r²SCAN gives a Ga atom (neighbours O at 1.84, 1.92 and 1.93 Å; nearest metal Ga at 2.85 Å; 3.09 Å from the defect) with the most spin in its sphere at an O vacancy holding one H (charge 0; as H on metal; the missing O was bonded to 1 In and 2 Ga; nearest metals Ga at 1.8 Å, Ga at 2.3 Å, Ga at 3.1 Å, In at 3.4 Å and Ga at 3.5 Å) in amorphous oxide with a metal composition of In:Ga:Zn = 1:2:1 (remark: not checked against measurements; a learned potential made the glass; this method's Ga and In couplings were 30 to 70% too small in two measured radicals; the isotropic part lacks core polarization; this form is never the stable one in HSE06) an isotropic hyperfine parameter for ⁶⁹Ga of 4035 MHz, a smallest-magnitude principal component of the ⁶⁹Ga HFC tensor of 3955 MHz, a ⁶⁹Ga hyperfine coupling A_yy (intermediate-magnitude principal value) of 3956 MHz and a principal value of A(⁶⁹Ga) with the largest magnitude of 4196 MHz.
LAK on r2SCAN geometries gives a Ga atom (neighbours O at 1.84, 1.86, 1.86, 1.94 and 2.10 Å; nearest metal Ga at 2.87 Å; 4.7 Å from the defect) at an O vacancy with one H 2.9 Å away (charge 0; as H on metal; the missing O was bonded to 3 Ga; the metals nearest to the vacant site are Ga at 1.4 Å, Ga at 1.8 Å, Ga at 2.6 Å, Ga at 3.4 Å and Ga at 3.5 Å) in Ga2O3 (amorphous) (remark: not checked against measurements; a learned potential made the glass; the isotropic part lacks core polarization; this form is never the stable one in HSE06) an isotropic hyperfine parameter for ⁶⁹Ga of 58.8 MHz, a smallest-magnitude principal component of the ⁶⁹Ga HFC tensor of 55.9 MHz, a ⁶⁹Ga hyperfine coupling A_yy (intermediate-magnitude principal value) of 56.0 MHz and a principal value of A(⁶⁹Ga) with the largest magnitude of 64.5 MHz.
LAK on r2SCAN geometries gives a Ga atom (neighbours O at 1.85, 1.88 and 1.90 Å; nearest metal Ga at 3.07 Å; 5.88 Å from the defect) with the most spin in its sphere at an O vacancy (charge +1; the missing O was bonded to 4 Ga; nearest metals Ga at 1.8 Å, Ga at 2.0 Å, Ga at 2.2 Å, Ga at 2.4 Å and Ga at 3.0 Å) in amorphous Ga-Zn-O with Ga:Zn = 5:1 (remark: not checked against measurements; a learned potential made the glass; the isotropic part lacks core polarization; this form is never the stable one in HSE06) an isotropic hyperfine parameter for ⁶⁹Ga of 3339 MHz, a smallest-magnitude principal component of the ⁶⁹Ga HFC tensor of 3261 MHz, a ⁶⁹Ga hyperfine coupling A_yy (intermediate-magnitude principal value) of 3263 MHz and a principal value of A(⁶⁹Ga) with the largest magnitude of 3493 MHz.
r²SCAN gives a Ga atom (neighbours O at 1.86, 1.88, 1.89, 2.01 and 2.04 Å; nearest metal Ga at 2.84 Å; 4.55 Å from the defect) at an O vacancy (charge +1; the missing O was bonded to 1 Ga and 2 Zn; nearest metals Ga at 1.6 Å, Zn at 1.9 Å, Zn at 2.1 Å, Ga at 2.9 Å and Zn at 3.4 Å) in amorphous Ga-Zn-O with Ga:Zn = 1:2 (remark: not checked against measurements; a learned potential made the glass; this method's Ga and In couplings were 30 to 70% too small in two measured radicals; the isotropic part lacks core polarization; this form is never the stable one in HSE06) an isotropic hyperfine parameter for ⁶⁹Ga of 71.0 MHz, a smallest-magnitude principal component of the ⁶⁹Ga HFC tensor of 67.0 MHz, a ⁶⁹Ga hyperfine coupling A_yy (intermediate-magnitude principal value) of 67.2 MHz and a principal value of A(⁶⁹Ga) with the largest magnitude of 78.8 MHz.